DFT results

LDA run on Ca3AsClBr2 (space group P4/mmm) finished: elastic constant C33 = 103.2 GPa, elastic constant C44 = 18.20 GPa, Poisson's ratio (Hill average) = 0.242, longitudinal speed of sound in a polycrystal = 4.818 km/s, transverse speed of sound in a polycrystal = 2.809 km/s, elastic Debye temperature = 310.1 K
GGA-PBEsol run on CuCoGe (copper cobalt germanide) (space group P-62m, no. 189) finished: bulk modulus = 167 GPa
GGA-PBEsol run on Ag3NO3Se (space group R3c) finished: mean electron mass = 0.53 electron masses
GGA-PBEsol run on Hf2TlC (space group P63/mmc) finished: density of states within about 0.2 eV of the Fermi level = 0.247 states/eV per atom
MACE-MPA-0 (machine-learned potential) run on LiZrPdIn intermetallic (space group P4/nmm, no. 129) finished: bulk modulus = 68 GPa
HSE06+BSE run on YLuTi2O7 (yttrium lutetium titanium oxide) (space group C2, no. 5) (remark: doubtful) finished: binding energy of the lowest direct exciton = 1.173 eV, energy of the lowest bright exciton = 4.468 eV, refractive index at 589 nm with excitons = 2.075
GGA-PBEsol run on V2MoAl intermetallic (space group P42/mmc, no. 131) (remark: doubtful: two programs disagree under PBEsol) finished: refractive index at 589 nm = 3.570, extinction coefficient at 589 nm = 3.403, extinction coefficient at 193 nm = 2.048
LDA run on Mg3Pd4Ga2 intermetallic (space group P-3m1, no. 164), ε_biax = -2.4% in the (0001) plane finished: density of states within about 0.2 eV of the Fermi level = 0.373 states/eV per atom
GGA-PBEsol run on Sc4BiS3 (scandium bismuth sulfide) (space group I4/mmm, no. 139) finished: density of states within about 0.2 eV of the Fermi level = 0.470 states/eV per atom
HSE06+D3 run on HfPt2S2Se4 (space group P3m1), -1.6% biaxial strain in the (0001) plane finished: calculated smallest direct gap = 1.717 eV, energy relative to the unstrained cell = 6.495 meV/atom, mean in-plane stress, positive in tension = -2.921 GPa
PBEsol+D3(BJ) run on C2H8CdI2N4Te2 (space group P21/c, no. 14) (remark: doubtful: it includes the strain energy of another functional's geometry) finished: energy of formation = -0.30 eV per atom
HSE06+D3(BJ) run on C8H26Al2N4 (space group P-1), at 4.5 GPa finished: calculated band gap = 5.15 eV
TM run on ordered HfSnS2.5Se1.5 (space group Pm, no. 6) (remark: doubtful: it includes the strain energy of another functional's geometry) finished: energy of formation = -0.99 eV per atom
r²SCAN run on ordered Ta0.5Nb0.5Rh3 (space group P4/mmm, no. 123) finished: volume = 14.5 Å³ per atom
HSE06 run on NaTe (sodium telluride) (space group P63/mmc, no. 194), at 0.5 GPa (remark: doubtful: the cell's symmetry or starting geometry may have kept it from a lower structure) finished: calculated band gap = 0.00 eV
r²SCAN run on ordered AuI2Br0.5Cl0.5 (space group Pm, no. 6), at the lattice parameters of Cu2I4BrCl finished: mean distance to the nearest neighbour = 2.572 Å, mean distance from the Au site to its 4 nearest neighbours = 2.708 Å
HSE06 run on Ir2TiGa intermetallic (space group Fm-3m, no. 225) finished: volume = 14.3 Å³ per atom
LDA run on MnGe (manganese germanide) (space group P6/mmm, no. 191), NM calculation finished: volume = 13.6 Å³ per atom
BEEF-vdW run on Ba2CdO6Se (space group Fm-3m, no. 225) finished: bulk modulus = 107 GPa
PBEsol+SOC run on NbRuFeIn intermetallic (space group F-43m, no. 216), +3% biaxial (001) strain at constant perpendicular cell length finished: density of states within about 0.2 eV of the Fermi level = 0.321 states/eV per atom, mean Fermi velocity = 1.858 10⁵ m/s
GGA-PBEsol run on Fe2Co3Ga intermetallic (space group P-3m1, no. 164), +3% biaxial (0001) strain at constant perpendicular cell length finished: density of states within about 0.4 eV of the Fermi level = 0.608 states/eV per atom, spin polarisation near the Fermi level = -36.42 %, largest spin moment on one atom = 2.823 μB, mean in-plane stress, positive in tension = 13.22 GPa
PBEsol+U+D3(BJ) run on Rb2Li4UO6 (rubidium lithium uranium oxide) (space group P-3m1, no. 164) finished: mean electron mass = 3.01 electron masses
PET-OMat-S (machine-learned potential) run on Hf2CoMg intermetallic (space group F-43m, no. 216) finished: energy of formation = 0.30 eV per atom
r²SCAN run on LaFe4Al8 intermetallic (space group I4/mmm, no. 139), ferromagnetic finished: calculated band gap = 0.00 eV